r2SCAN+rVV10 predicts that triclinic Ba3Nb2O2(PO4)4 (P-1, triclinic) has a magnetic moment per atom of 0.00 Bohr magnetons per atom.